Cs3AsTe3 (space group P21/m) by r²SCAN+rVV10 → volumetric mass density 4.68 g/cm^3, formation energy with respect to competing phases -3 meV atom⁻¹, E_coh per atom 2.80 eV per atom
half-Heusler TaFeSb(110) surface, non-spin-polarized by DFT (r2SCAN) → surface formation energy 2.24 J m⁻²
Li2Rh3Si5(130) surface (space group Ibam) by DFT (r2SCAN) → surface formation energy 1.34 J m⁻²
CuBS2 (space group R3c) by DFT (r2SCAN) → clamped-ion permittivity ε_∞ computed with the r2SCAN functional 6.87
Lu2CN(001) surface (space group P4/mmm) by DFT (r2SCAN) → surface formation energy 1.40 J m⁻²
BaYInWO6 (space group R3m) by the Bethe-Salpeter equation (on r²SCAN's bands, from G0W0's gap) → calculated optical gap (first bright exciton, based on the G₀W₀ band gap) 2.93 eV
ScAl5N5 (space group P3m1) by DFT (r2SCAN) → atomic volume 11.4 Å³/atom
Sc2WB6(30-34) surface (space group P63/mmc) by DFT (r2SCAN) → surface formation energy 3.02 J m⁻²
HfCu4Si2(001) surface (space group P42/mnm) by DFT (r2SCAN) → surface formation energy 1.83 J m⁻²
In2SeS(0001) surface (space group R3m) by DFT (r2SCAN) → surface formation energy 0.03 J m⁻²
YTiGe (space group I4/mmm), gap: HSE06, wavelength: 365, period: 100, width: 30, height: 150 by Meep, on r²SCAN → wire-grid polarisation extinction ratio for 365 nm light 22.8 dB, wire-grid polarizer transmittance at 365 nm 66 %
ScSbSe3 (space group R3m) by hybrid DFT (HSE06) → calculated E_g 1.35 eV
Zn3InPTe3 (space group R3m), carriers: both by hybrid DFT (HSE06) → p-type Fermi surface complexity factor calculated with the HSE06 hybrid functional 1.3, assured hole complexity factor calculated with the HSE06 hybrid functional 1.3, minimum same-k energy spacing between the topmost valence band and the next near the valence band maximum in HSE06 0.10 eV, larger of the average electron and hole effective masses in HSE06 0.39 m_e
ZnIn2SnP4 (space group I-42m) by DFT (r2SCAN) → volumetric mass density 4.62 g/cm^3, formation energy with respect to competing phases 7 meV atom⁻¹, E_coh per atom 3.20 eV per atom
Bi4Ti3O12 (bismuth titanate) (space group I-43d) by DFT (PBEsol) → bulk elastic modulus 44 GPa
Lu2ZrN3(001) surface (space group I4/mmm) by DFT (r2SCAN) → vacuum work function 1.64 eV